Computed values

orthorhombic intermetallic Hf6Sc2In (space group Immm)
functional: DFT (PBEsol)
calculated band-gap energy: 0.00 eV

cubic zinc tin fluoride ZnSnF6 (space group Fm-3m)
functional: PET-MAD-S 1.6 (machine-learned potential)
polycrystalline longitudinal elastic wave velocity vl: 5.824 km/s
transverse elastic wave velocity in the polycrystal: 2.905 km/s
Debye temperature ΘD from the average sound velocity: 387.1 K

Al4AsSb3 (space group P-4m2), -2% uniaxial strain along [100]
functional: r2SCAN meta-GGA
lowest ω_opt(Γ) (< 0 if imaginary): 62.33 1/cm
isotropic average of the lattice thermal conductivity tensor at 300 K: 40.02 W/mK
300 K lattice thermal conductivity (LTC) transverse to the c axis: 42.85 W/mK
c-axis lattice thermal conductivity at 300 K: 34.37 W/mK
directionally averaged lattice thermal conductivity at 300 K without isotope scattering: 41.18 W/mK

tetragonal SrSiN2 (space group I-42d), on the lattice of SrGeN2
functional: r2SCAN meta-GGA
remark: without LO-TO splitting
highest-frequency Γ mode without LO–TO splitting: 859 1/cm

tetragonal intermetallic Hf2MnAu (space group P4/mmm)
functional: r2SCAN meta-GGA
DOS near EF (about ±0.2 eV): 0.690 states/eV per atom
Fermi-surface average of vF: 3.704 10⁵ m/s

monoclinic AlGaS2Se (space group Cm), +0.5% biaxial strain in the (100) plane
functional: SG4
total (electronic + ionic) dielectric constant: 9.5

trigonal intermetallic Mo5W4 (space group P-3m1)
functional: HSE06 hybrid DFT
calculated band-gap energy: 0.00 eV

orthorhombic lanthanum bismuth gallium oxide LaBiGa2O6 (space group Imm2), on the lattice of LaBiAl2O6
functional: optB88-vdW
calculated direct band gap: 3.142 eV

monoclinic TiAg4TeS3 (space group Cm)
functional: HSE06 hybrid DFT
highest Γ-point phonon frequency of the simulation cell: 401.1 1/cm
formation energy referenced to the I-42m phases of Ag4TiTe4 and Ag4TiS4: 4.439 meV per atom

AlO (space group Imm2)
functional: r2SCAN meta-GGA
remark: without LO-TO splitting
highest-frequency Γ mode without LO–TO splitting: 722 1/cm

CuMg2AlTe4 (space group I-42m)
functional: PBEsol+U
hole effective mass (harmonic mean over directions): 0.333 mₑ

trigonal titanium manganese oxide TiMn2O6 (space group P-31m)
functional: SevenNet-0 (machine-learned potential)
remark: not the ground state
Hill shear modulus: 87.40 GPa
polycrystalline Young's modulus (Hill): 233.2 GPa
elastic constant C11: 369.1 GPa
elastic constant C12: 185.7 GPa
elastic constant C13: 184.4 GPa
elastic constant C33: 281.4 GPa